- GeV$_{2}$MoO$_{10}$ in P4/n, tetragonal: r²SCAN+U ΔV/V$_{0}$ on Li insertion 12.1 %, average open-circuit voltage (OCV) for Li insertion 2.89 V, energy above the convex hull of competing phases when fully loaded with lithium 77 meV/atom, incorporated Li content x (atoms/f.u.) 4, mean lithium binding energy at interstitial sites 2.89 eV